Br bound to the Zr vacancy in ZrN (Fm-3m) was studied in PBEsol on rescaled r2SCAN geometries (remark: not checked against measurements; the small cell strains the interstitial, raising its energy), where its log10 of the vacancies per host atom needed to trap half of the Br (100 °C) equals -64.9, its log10 of the vacancies per host atom needed to trap half of the Br (400 °C) equals -36.2 and its log10 of the vacancies per host atom needed to trap half of the Br (800 °C) equals -22.9.